Simulation summary

trigonal HfNi$_3$Zn$_2$ intermetallic [P-3m1], (10-10) face, 3.6 Å film; DFT-r2SCAN; density of states within about 0.2 eV of the Fermi energy: 0.428 states/eV per atom
orthorhombic MoCS [Cmc2$_1$]; DFT-PBEsol; density of states within about 0.2 eV of the Fermi energy: 0.203 states/eV per atom
tetragonal Zr$_4$PtGa intermetallic [P4/mcc], (101) face, 4.2 Å film; AM05; density of states within about 0.2 eV of the Fermi energy: 1.185 states/eV per atom
La2AlSi [Pmc21]; HISS+SOC; density of states within about 0.2 eV of the Fermi energy: 0.770 states/eV per atom
NbMoGe4 [C2/m], (100) surface, 12.5 Å film; DFT-HSE06; density of states within about 0.2 eV of the Fermi energy: 0.414 states/eV per atom
potassium hexachlorotechnetate (K$_2$TcCl$_6$), (111)-oriented film, about 11 Å thick, with Ag for the outermost K; DFT (LDA); density of states within about 0.2 eV of the Fermi energy: 1.153 states/eV per atom
tetragonal yttrium gallium nitride (Y$_4$Ga$_2$N) [I4/mmm], (001) face, 7.4 Å film; r2SCAN+D3(BJ)+SOC; density of states within about 0.2 eV of the Fermi energy: 0.523 states/eV per atom
tetragonal PtAu$_3$ intermetallic [I4/mmm], (100) face, 6.2 Å film; DFT-PBEsol; density of states within about 0.2 eV of the Fermi energy: 0.469 states/eV per atom
orthorhombic In$_2$NAs [Pmc2$_1$]; DFT-PBEsol; density of states within about 0.2 eV of the Fermi energy: 0.072 states/eV per atom
rhombohedral Mg$_4$Au$_3$Cu intermetallic [R-3m], (11-20) face, 4.6 Å film; DFT-PBEsol (remark: doubtful); density of states within about 0.2 eV of the Fermi energy: 0.422 states/eV per atom
rhombohedral aluminum (Al) [R-3m], (10-11) face, 12.2 Å film; DFT-HSE06; density of states within about 0.2 eV of the Fermi energy: 0.382 states/eV per atom
Zr2Co2Sn [Cmmm], (110) surface, 3.7 Å film; DFT-r2SCAN (remark: doubtful); density of states within about 0.2 eV of the Fermi energy: 0.882 states/eV per atom
V5W2Cr [I4/mmm], (100) surface, 4.2 Å film; DFT-r2SCAN (remark: doubtful); density of states within about 0.2 eV of the Fermi energy: 1.548 states/eV per atom
hexagonal Au$_3$Ag$_2$In$_3$ intermetallic [P6$_3$/mcm], (10-11) face, 11.0 Å film; WC; density of states within about 0.2 eV of the Fermi energy: 0.333 states/eV per atom
Mg8Ag2In [Imm2], (010) surface, 21.3 Å film; v2-sregTM; density of states within about 0.2 eV of the Fermi energy: 0.373 states/eV per atom
LaVO3 [Pnma], (100) surface, 11.0 Å film; EV93 (remark: not the ground state); density of states within about 0.2 eV of the Fermi energy: 0.518 states/eV per atom; spin polarisation in the vicinity of the Fermi level: 100 %; highest spin moment of any atom: 1.785 μB